First-principles data

| Formula | Symmetry | Case | Theory | Remark | Longitudinal force constant Φ<sub>L</sub>(Te–Ge) for the 4 Ge atoms nearest to Te [eV/Å²] |
|---|---|---|---|---|---|
| diamond-cubic Ge | Fd-3m | Te on Ge's site, charge +2 | DFT (PBEsol) | from a small supercell, whose images affect the defect strongly; the host's gap nearly or wholly closes in this functional | 3.7 |